DFT results

At the HSE06 level, Heusler MgNi<sub>2</sub>In [Fm-3m] (remark: without LO-TO splitting) shows a highest Γ-point phonon frequency of 279 cm⁻¹.